DFT results

Calculations on rhombohedral BiNi2ScO6 (space group R3, no. 146) with r2SCAN+U yield an average frequency weighted by the Bi partial VDOS of 157 cm⁻¹, an average frequency weighted by the Ni partial VDOS of 223 cm⁻¹, an average frequency weighted by the Sc partial VDOS of 269 cm⁻¹ and an average frequency weighted by the O partial VDOS of 426 cm⁻¹. With DFT (r2SCAN), we obtain for cubic Pd3In7 (space group Im-3m, no. 229) an average frequency weighted by the Pd partial VDOS of 126 cm⁻¹ and an average frequency weighted by the In partial VDOS of 100 cm⁻¹. With r2SCAN+rVV10, we obtain for rhombohedral Bi2TeS2 (space group R3m, no. 160) an average frequency weighted by the Bi partial VDOS of 74 cm⁻¹, an average frequency weighted by the Te partial VDOS of 103 cm⁻¹ and an average frequency weighted by the S partial VDOS of 176 cm⁻¹. Calculations on M'-lutetium tantalate (space group P2/c, no. 13) with DFT (r2SCAN) yield an average frequency weighted by the Lu partial VDOS of 129 cm⁻¹, an average frequency weighted by the Ta partial VDOS of 187 cm⁻¹ and an average frequency weighted by the O partial VDOS of 463 cm⁻¹. With r2SCAN+rVV10, we obtain for monoclinic Rb6H5Cl (space group C2/m, no. 12) an average frequency weighted by the Rb partial VDOS of 65 cm⁻¹, an average frequency weighted by the H partial VDOS of 555 cm⁻¹ and an average frequency weighted by the Cl partial VDOS of 133 cm⁻¹. With r2SCAN+rVV10, we obtain for SnGeTe2 (space group Pm) an average frequency weighted by the Sn partial VDOS of 85 cm⁻¹, an average frequency weighted by the Ge partial VDOS of 106 cm⁻¹ and an average frequency weighted by the Te partial VDOS of 89 cm⁻¹. With r2SCAN+U, we obtain for orthorhombic Ni3Cr2O8 (space group C222_1, no. 20) an average phonon frequency ⟨ω⟩ of 383 cm⁻¹, a Debye temperature from the first moment of the phonon density of states of 735 K, a largest gap in the phonon spectrum of 125 cm⁻¹, a vibrational zero-point energy of 71.2 meV per atom and a specific heat cv at 298 K of 0.592 J/g·K. Calculations on tetragonal aluminum monoxycarbide (space group I-42d, no. 122) with DFT (r2SCAN) yield an average frequency weighted by the Al partial VDOS of 384 cm⁻¹, an average frequency weighted by the C partial VDOS of 700 cm⁻¹ and an average frequency weighted by the O partial VDOS of 434 cm⁻¹.